[PBEsol+U] ordered Cd0.8Zn0.2S0.8Se0.2 (space group R3m, no. 160): calculated minimum direct band gap = 1.028 eV
[r2SCAN] cobalt phosphosulfide (CoPS) (space group P2_1/c, no. 14): volume = 13.4 Å3/atom
[PBEsol] Na2CdSiSe3S (space group Cm, no. 8): ΔHf = -0.80 eV atom⁻¹
[HSE06] Ir-Rh-In compound IrRhIn2 (space group Fm-3m, no. 225), (110) surface plane, 9.1 Å film (remark: doubtful: it includes the strain energy of another functional's geometry): surface formation energy = 1.27 J m-2